Simulation summary

Crystal, Symmetry, Case, Theory, Remark, Result, expt.
ordered Hf0.25Zr0.25Ti0.5O2, C222, +3% isotropic strain within the (001) plane, PW91, doubtful, hole mass (harmonic mean over directions) 3.415 m_e, -
Sr2BiNbO6, I4/m, at 2.5 GPa, DFT (LDA), -, hole mass (harmonic mean over directions) 0.427 m_e, -
Cs2LiSbI6, Fm-3m, +1.5% isotropic strain within the (001) plane, DFT (PBEsol), -, "hole mass (harmonic mean over directions) 0.810 m_e; energy relative to the unstrained cell 1.666 meV/atom; mean in-plane stress, positive in tension 0.415 GPa", -
ordered Hg0.25Zn0.75S, P3m1, -, PW91, -, hole mass (harmonic mean over directions) 0.404 m_e, -
RbLuAsI, R3m, -, SCAN, doubtful, hole mass (harmonic mean over directions) 0.955 m_e, -
Zr3SiO8, P2/m, -, optB86b-vdW, -, hole mass (harmonic mean over directions) 2.143 m_e, -
dipotassium sodium hexafluoroaluminate (K2NaAlF6), Fm-3m, -2% isotropic strain within the (111) plane, DFT (PBEsol), doubtful, hole mass (harmonic mean over directions) 3.513 m_e, -
ordered Zr3Si0.5Ge0.5O8, C2, with the lattice vectors of Zr6TiGeO16, DFT (PBE), -, hole mass (harmonic mean over directions) 2.193 m_e, -
CdF2, -, "sheet, +2% biaxial strain in its plane", DFT (LDA), -, "hole mass (harmonic mean over directions) 1.627 m_e; energy relative to the unstrained cell 4.231 meV/atom; mean in-plane stress, positive in tension 1.248 N/m", -
Sc2GeSiO7, Cm, -, DFT (PBEsol), doubtful, hole mass (harmonic mean over directions) 2.857 m_e, -
Sr2Ca2Sb2O, Imm2, -, DFT (PBEsol), -, hole mass (harmonic mean over directions) 0.263 m_e; shear modulus (Hill average) 28.62 GPa; Young's modulus (Hill average) 70.59 GPa, -
Hf3TiO8, P-42m, on the lattice of Hf3ZrO8, MS2, doubtful, hole mass (harmonic mean over directions) 2.529 m_e, -
ordered CdS0.1Se0.9, Cm, [010]–[100] shear strain: +1.5%, optB88-vdW, -, hole mass (harmonic mean over directions) 0.173 m_e, -
PbMgSSe, P3m1, -, DFT (PBEsol), -, hole mass (harmonic mean over directions) 3.237 m_e, -
scandium indium oxide ScInO3, R32, +3% isotropic strain within the (0001) plane, optB86b-vdW, -, hole mass (harmonic mean over directions) 2.505 m_e, -
Zr3Si3N8, R3, -, DFT (PBE), -, hole mass (harmonic mean over directions) 1.984 m_e, -
Sn2S3Se, Imm2, +1.2% uniaxial strain along [100], DFT (LDA), doubtful, hole mass (harmonic mean over directions) 0.716 m_e, -
sodium lanthanum hafnium oxide NaLaHf2O6, P4/mmm, under an applied pressure of 6 GPa, DFT (PBE), doubtful, hole mass (harmonic mean over directions) 1.652 m_e, -
ordered GaP0.5As0.5, Cm, "ε_biax = -3% in the (100) plane, all other strains zero", DFT (r2SCAN), -, "hole mass (harmonic mean over directions) 0.213 m_e; energy relative to the unstrained cell 26.52 meV/atom; mean in-plane stress, positive in tension -6.845 GPa", -
Al6PAs5, Pm, "ε_biax = -4.5% in the (001) plane, all other strains zero", DFT (LDA), -, hole mass (harmonic mean over directions) 0.273 m_e, -
ordered Mg0.875Zn0.125O, Cmmm, -0.75% strain applied along the [100] axis, DFT (PBE), doubtful, hole mass (harmonic mean over directions) 1.797 m_e, -
GeSi2O6, C222, -, DFT (PBEsol), doubtful, hole mass (harmonic mean over directions) 3.008 m_e, -
Cd4PTe2Br, Pmm2, +2.4% uniaxial strain along [100], DFT (PBE), -, "hole mass (harmonic mean over directions) 0.346 m_e; energy relative to the unstrained cell 2.503 meV/atom; uniaxial stress, positive in tension 0.990 GPa", -
8H-zinc(II) sulfide, -, -, DFT (r2SCAN), -, hole mass (harmonic mean over directions) 0.436 m_e, ZnS (phase not stated): hole mass = 0.59 m_e